Simulation summary

Si(100)-(2×1), with one H on each dimer atom, then modified (added HCl: 3.4 per nm²), recoil ejection of Cl from the surface, kick along the outward normal to the Cl atom, which has 1 Cl-Si bond to the surface and is outermost, 1.18 nm² cell at 0 K, one trajectory after a recoil of 4.685 eV by r2SCAN molecular dynamics => Cl restoring force (t = 10.31 fs) 2.06 eV/Å, Cl restoring force (t = 22.53 fs) 2.52 eV/Å, Cl restoring force (t = 37.93 fs) 2.62 eV/Å, Cl restoring force (t = 59.93 fs) 2.77 eV/Å, Cl restoring force (t = 136.93 fs) 1.52 eV/Å